Simulation summary

Within MACE-MPA-0 (machine-learned potential), Cu$_{3}$MnPt$_{4}$ [Pmmm] is found to have an enthalpy of formation of -0.3 eV per atom.

Ba$_{4}$Hf$_{3}$O$_{12}$Ru [P4/mmm] was studied in BEEF-vdW (remark: doubtful: it includes the strain energy of another functional's geometry), where its enthalpy of formation equals -3.1 eV per atom.

Within r²SCAN+SOC, C$_{2}$WZr$_{2}$ [P4/mbm] is found to have an enthalpy of formation of -0.4 eV per atom.

Within GGA-PBEsol, ordered Mg$_{0.5}$Cd$_{0.5}$CuO$_{2}$ [Cmmm] is found to have an enthalpy of formation of -1.1 eV per atom.